KCuTe(11-20) surface (space group No. 187), 6.6 Å film
functional: hybrid DFT (HSE06)
calculated energy gap: 2.41 eV